Calculations on TaRu (space group P4/mmm) with r2SCAN meta-GGA yield a D_calc of 14.89 g/cm3, an energy above the convex hull of competing phases of 76 meV atom⁻¹, an E_coh per atom of 7.48 eV/atom and a N(EF) of 0.92 per eV per atom. Experiment gives it a density of 14.83 g/cm³ (L1_0).

Calculations on Mn₃N (space group P6₃22) with r2SCAN meta-GGA yield a D_calc of 6.25 g/cm3, an energy above the convex hull of competing phases of 45 meV atom⁻¹, an E_coh per atom of 3.95 eV/atom and a N(EF) of 0.46 per eV per atom.

With r2SCAN meta-GGA, we obtain for Be₈Li₁₈O₁₇ (space group C2) a D_calc of 2.31 g/cm3 and an E_coh per atom of 4.82 eV/atom.

Calculations on BiTeI (bismuth telluroiodide) (space group P-3m1) with rev-vdW-DF2 yield a D_calc of 6.70 g/cm3 and an energy above the convex hull of competing phases of -28 meV atom⁻¹. As measured, BiTeI (P3m1) has a density of 6.91 g/cm³.